Simulation summary

[MEAM (force field)] (112̄0)-oriented rhombohedral CoPt surface (R3m), slab thickness = 4.0 Å: surface energy γ = 2.2 J/m²
[optPBE-vdW] (110)-oriented tetragonal Ta₂MnRu surface (P4/mmm), slab thickness = 8.7 Å (remark: doubtful: it includes the strain energy of another functional's geometry): surface energy γ = 2.5 J/m²
[HSE03] ZrMoSi (Pnma), (001) surface, 16.3 Å film (remark: doubtful: it includes the strain energy of another functional's geometry): surface energy γ = 2.6 J/m²
[PBEsol] Al (Fm-3m), (001) surface, 10.0 Å film: surface energy γ = 1.1 J/m² [observed: Al (Fm-3m): mean surface energy 0.98 J/m²]
[r2SCAN+rVV10] CsCaMnCl6 (C2), (100) surface, 3.5 Å film (remark: doubtful: it includes the strain energy of another functional's geometry): surface energy γ = 0.2 J/m²
[HSE06] (110)-oriented tetragonal MgPt₈ surface (I4/mmm), slab thickness = 11.7 Å (remark: doubtful: it includes the strain energy of another functional's geometry): surface energy γ = 1.9 J/m²
[r2SCAN] (010)-oriented monoclinic In₃BiTe surface (P2₁/m), slab thickness = 7.1 Å (remark: doubtful: it includes the strain energy of another functional's geometry): surface energy γ = 0.2 J/m²
[r2SCAN] LaPtAuAl2 (P4/nmm), (100) surface, 4.4 Å film: surface energy γ = 1.2 J/m²